Calculated properties

| Formula | Symmetry | Theory | Result | experiment |
|---|---|---|---|---|
| rutile WO2 | - | r2SCAN | mass density 10.76 g/cm³; average nearest-neighbor distance 1.968 angstrom; cell length a 4.980 angstrom; c-axis length 2.686 angstrom; average W-site bond length (6 nearest neighbors) 2.025 angstrom | WO2 (P21/c): density 10.8 g/cm³ |
| WSbBr | P-6m2 | PBE+D3(BJ) | mass density 9.980 g/cm³; average nearest-neighbor distance 2.740 angstrom; cell length a 3.193 angstrom; c-axis length 14.53 angstrom; average Sb-site bond length (3 nearest neighbors) 2.810 angstrom | - |
| YTiCoNi | Pmc2_1, orthorhombic | PBE | mass density 6.271 g/cm³; average nearest-neighbor distance 2.494 angstrom; cell length a 4.154 angstrom; lattice parameter b 5.097 angstrom; c-axis length 6.365 angstrom; average Ti-site bond length (7 nearest neighbors) 2.683 angstrom | - |
| WSeTe | P-3m1, trigonal | rev-vdW-DF2 | mass density 9.409 g/cm³; average nearest-neighbor distance 2.616 angstrom; cell length a 3.418 angstrom; c-axis length 13.62 angstrom; average W-site bond length (6 nearest neighbors) 2.644 angstrom | - |
| fcc Ni | - | PBE | mass density 8.968 g/cm³; average nearest-neighbor distance 2.486 angstrom; cell length a 3.516 angstrom; average Ni-site bond length (12 nearest neighbors) 2.486 angstrom | density 8.9 g/cm³ (fibre), a = 3.524 Å (fcc) |
| Pt3Si7 | Im-3m, cubic | LDA | mass density 8.354 g/cm³; average nearest-neighbor distance 2.460 angstrom; cell length a 8.535 angstrom; average distance from the Si site to the atoms in its nearest-neighbour shell 2.621 angstrom | - |
| GeSnSe4 | Imma | r2SCAN | mass density 5.553 g/cm³; average nearest-neighbor distance 2.607 angstrom; cell length a 7.371 angstrom; lattice parameter b 7.728 angstrom; c-axis length 10.65 angstrom; average Ge-site bond length (6 nearest neighbors) 2.587 angstrom | - |
| S | Pm-3m, cubic | PBEsol | mass density 3.248 g/cm³; average nearest-neighbor distance 2.540 angstrom; cell length a 2.540 angstrom; average S-site bond length (6 nearest neighbors) 2.540 angstrom | S (rhombic α, Fddd): density 2.07 g/cm³ (293 K) |
| gamma-TiCu | P4/nmm | PBE | mass density 6.387 g/cm³; average nearest-neighbor distance 2.609 angstrom; cell length a 3.127 angstrom; c-axis length 5.925 angstrom; shortest Cu–X distance (X any atom) 2.572 angstrom | a = 3.12, c = 5.92 Å (B11); TiCu (amorphous): density 6.25 g/cm³ |
| Cu2IrAg | C2/m, monoclinic | PBEsol | mass density 13.05 g/cm³; average nearest-neighbor distance 2.610 angstrom; cell length a 8.656 angstrom; lattice parameter b 2.644 angstrom; c-axis length 4.816 angstrom; β (conventional cell) 99.44 degrees | - |
| IrNi | Cmmm, orthorhombic | r2SCAN | mass density 16.12 g/cm³; average nearest-neighbor distance 2.533 angstrom; cell length a 2.674 angstrom; lattice parameter b 4.493 angstrom; c-axis length 4.303 angstrom; average Ni-site bond length (10 nearest neighbors) 2.594 angstrom | - |
| Al2PAs | P3m1, trigonal | PBE | mass density 2.995 g/cm³; average nearest-neighbor distance 2.417 angstrom; cell length a 3.964 angstrom; c-axis length 13.02 angstrom; average Al-site bond length (4 nearest neighbors) 2.433 angstrom | - |
| ScGaSe2Te | R3m | PBE+D3(BJ) | mass density 5.486 g/cm³; average nearest-neighbor distance 2.675 angstrom; cell length a 3.885 angstrom; c-axis length 27.81 angstrom; average Sc-site bond length (6 nearest neighbors) 2.725 angstrom | - |
| Sr3ZrHf2O9 | P4/mmm, tetragonal | LDA | mass density 6.983 g/cm³; average nearest-neighbor distance 2.203 angstrom; cell length a 4.077 angstrom; c-axis length 12.23 angstrom; average Sr-site bond length (12 nearest neighbors) 2.883 angstrom | - |
| ScHfH4 | R-3m | PBEsol | mass density 7.317 g/cm³; average nearest-neighbor distance 2.020 angstrom; cell length a 3.310 angstrom; c-axis length 16.32 angstrom; average Hf-site bond length (8 nearest neighbors) 2.022 angstrom | - |
| WTaS2Te2 | P3m1, trigonal | PBE+D3(BJ) | mass density 8.897 g/cm³; average nearest-neighbor distance 2.548 angstrom; cell length a 3.394 angstrom; c-axis length 12.80 angstrom; average Ta-site bond length (3 nearest neighbors) 2.454 angstrom | - |